Computed values

[r2SCAN+rVV10] Cs2Sb2Se5 (P-1): field gradient Vzz (Cs) = -6.90 ×10²¹ V/m², field gradient's asymmetry (Cs) = 0.86, quadrupole coupling size (Cs) = 0.572 MHz, highest NQR line (Cs) = 0.113 MHz, field gradient Vzz (Sb) = -19.6 ×10²¹ V/m², field gradient's asymmetry (Sb) = 0.44
[DFT (r2SCAN)] Y6SnS4 (Cmcm): field gradient Vzz (Sn) = -12.1 ×10²¹ V/m², field gradient's asymmetry (Sn) = 0.61
[DFT (r2SCAN)] ordered MgIn0.5Al0.5 (R-3m): field gradient Vzz (Mg) = -0.19 ×10²¹ V/m², field gradient's asymmetry (Mg) = 0.00, quadrupole coupling size (Mg) = 0.924 MHz, highest NQR line (Mg) = 0.277 MHz, field gradient Vzz (In) = -11.4 ×10²¹ V/m², field gradient's asymmetry (In) = 0.00
[DFT (r2SCAN)] Al6(BO3)5F3 (P63/m): field gradient Vzz (Al) = 0.73 ×10²¹ V/m², field gradient's asymmetry (Al) = 0.31, quadrupole coupling size (Al) = 2.61 MHz, highest NQR line (Al) = 0.767 MHz, field gradient Vzz (F) = -6.33 ×10²¹ V/m², field gradient's asymmetry (F) = 0.74
[DFT (r2SCAN)] Ti6NbRu5 (Immm): field gradient Vzz (Nb) = -1.33 ×10²¹ V/m², field gradient's asymmetry (Nb) = 0.49, quadrupole coupling size (Nb) = 10.3 MHz, highest NQR line (Nb) = 1.68 MHz
[DFT (r2SCAN)] Mg5In2Ga5 (C2/m): field gradient Vzz (In) = 5.76 ×10²¹ V/m², field gradient's asymmetry (In) = 0.97, quadrupole coupling size (In) = 107 MHz, highest NQR line (In) = 16.5 MHz
[r2SCAN+rVV10] Rb4KTl3Cl8 (R-3m): field gradient Vzz (K) = 0.27 ×10²¹ V/m², field gradient's asymmetry (K) = 0.00, quadrupole coupling size (K) = 0.390 MHz, highest NQR line (K) = 0.195 MHz, field gradient Vzz (Tl) = 1.05 ×10²¹ V/m², field gradient's asymmetry (Tl) = 0.88
[DFT (r2SCAN)] Ca2Pd6GeB (R-3m): field gradient Vzz (Ca) = 0.82 ×10²¹ V/m², field gradient's asymmetry (Ca) = 0.00, quadrupole coupling size (Ca) = 0.811 MHz, highest NQR line (Ca) = 0.174 MHz, field gradient Vzz (Pd) = -7.14 ×10²¹ V/m², field gradient's asymmetry (Pd) = 0.31
[DFT (r2SCAN)] Cs3Bi(PO4)2 (P-3m1): field gradient Vzz (Bi) = 14.0 ×10²¹ V/m², field gradient's asymmetry (Bi) = 0.00, quadrupole coupling size (Bi) = 143 MHz, highest NQR line (Bi) = 23.8 MHz, field gradient Vzz (P) = -2.13 ×10²¹ V/m², field gradient's asymmetry (P) = 0.00
[r2SCAN+U] Rb2NaU2O7 (Cmcm): field gradient Vzz (Na) = -0.056 ×10²¹ V/m², field gradient's asymmetry (Na) = 0.49, quadrupole coupling size (Na) = 0.142 MHz, highest NQR line (Na) = 0.074 MHz
[r2SCAN+rVV10] Na2Y2PaS6 (C2/m): field gradient Vzz (Na) = -0.095 ×10²¹ V/m², field gradient's asymmetry (Na) = 0.02, quadrupole coupling size (Na) = 0.238 MHz, highest NQR line (Na) = 0.119 MHz, field gradient Vzz (Y) = 2.60 ×10²¹ V/m², field gradient's asymmetry (Y) = 0.27
[DFT (r2SCAN)] TlBS2 (R-3m): field gradient Vzz (Tl) = 11.2 ×10²¹ V/m², field gradient's asymmetry (Tl) = 0.90, field gradient Vzz (B) = 0.49 ×10²¹ V/m², field gradient's asymmetry (B) = 0.38, quadrupole coupling size (B) = 0.477 MHz, highest NQR line (B) = 0.244 MHz
[DFT (r2SCAN)] In2SiO5 (Pnnm): field gradient Vzz (Si) = 1.62 ×10²¹ V/m², field gradient's asymmetry (Si) = 0.16
[DFT (r2SCAN)] Zr6Ni16Al7 (Fm-3m): field gradient Vzz (Zr) = 5.97 ×10²¹ V/m², field gradient's asymmetry (Zr) = 0.00, quadrupole coupling size (Zr) = 25.4 MHz, highest NQR line (Zr) = 7.63 MHz
[DFT (r2SCAN)] Pd3PtZn (C2/c): field gradient Vzz (Zn) = -0.60 ×10²¹ V/m², field gradient's asymmetry (Zn) = 0.78, quadrupole coupling size (Zn) = 1.78 MHz, highest NQR line (Zn) = 0.489 MHz
[DFT (r2SCAN)] K2Sb2(SO4)F6 (P21/c): field gradient Vzz (S) = 0.60 ×10²¹ V/m², field gradient's asymmetry (S) = 0.45, quadrupole coupling size (S) = 1.01 MHz, highest NQR line (S) = 0.522 MHz
[r2SCAN+rVV10] elpasolite Cs2LiGdBr6: field gradient Vzz (Cs) = 0.00 ×10²¹ V/m², field gradient Vzz (Li) = 0.00 ×10²¹ V/m², field gradient Vzz (Gd) = 0.00 ×10²¹ V/m², field gradient Vzz (Br) = 8.85 ×10²¹ V/m², field gradient's asymmetry (Br) = 0.00, quadrupole coupling size (Br) = 66.0 MHz
[r2SCAN+U] Mg30AlTiO32 (P4/mmm): field gradient Vzz (Al) = -2.44 ×10²¹ V/m², field gradient's asymmetry (Al) = 0.00, quadrupole coupling size (Al) = 8.67 MHz, highest NQR line (Al) = 2.60 MHz, field gradient Vzz (Ti) = 3.91 ×10²¹ V/m², field gradient's asymmetry (Ti) = 0.00
[DFT (r2SCAN)] CoRh4Ge2 (R-3m): field gradient Vzz (Co) = -0.08 ×10²¹ V/m², field gradient's asymmetry (Co) = 0.00, quadrupole coupling size (Co) = 0.802 MHz, highest NQR line (Co) = 0.172 MHz, field gradient Vzz (Ge) = 0.67 ×10²¹ V/m², field gradient's asymmetry (Ge) = 0.00
[DFT (r2SCAN)] Mg2In9Sn (P4/mmm): field gradient Vzz (Mg) = 0.08 ×10²¹ V/m², field gradient's asymmetry (Mg) = 0.00, quadrupole coupling size (Mg) = 0.401 MHz, highest NQR line (Mg) = 0.120 MHz, field gradient Vzz (Sn) = 4.48 ×10²¹ V/m², field gradient's asymmetry (Sn) = 0.00
[DFT (r2SCAN)] Ti3Nb3GeSi2 (P-62m): field gradient Vzz (Si) = 1.81 ×10²¹ V/m², field gradient's asymmetry (Si) = 0.00
[DFT (r2SCAN)] V2CoGa (P4/mmm): field gradient Vzz (V) = -2.72 ×10²¹ V/m², field gradient's asymmetry (V) = 0.45, quadrupole coupling size (V) = 3.42 MHz, highest NQR line (V) = 0.718 MHz, field gradient Vzz (Co) = -4.33 ×10²¹ V/m², field gradient's asymmetry (Co) = 0.00
[DFT (r2SCAN)] cubic double perovskite Sr2MgMoO6: field gradient Vzz (Sr) = 0.00 ×10²¹ V/m², field gradient Vzz (Mg) = 0.00 ×10²¹ V/m², field gradient Vzz (Mo) = 0.00 ×10²¹ V/m², field gradient Vzz (O) = 0.168 ×10²¹ V/m², field gradient's asymmetry (O) = 0.00, quadrupole coupling size (O) = 0.104 MHz
[DFT (r2SCAN)] BaZnH4 (I41/amd): field gradient Vzz (Ba) = -0.66 ×10²¹ V/m², field gradient's asymmetry (Ba) = 0.00, quadrupole coupling size (Ba) = 3.79 MHz, highest NQR line (Ba) = 1.90 MHz, field gradient Vzz (Zn) = 1.87 ×10²¹ V/m², field gradient's asymmetry (Zn) = 0.00